Calculated properties

Within r2SCAN meta-GGA, barium zirconate (BaZrO<sub>3</sub>) [Pm-3m] (cubic perovskite structure) is found to have a Bader atomic charge on Ba, site with 12 O neighbours of 1.58 e, a Bader atomic charge on O, site with 2 Zr neighbours of -1.41 e and a Bader atomic charge on Zr, site with 6 O neighbours of 2.64 e.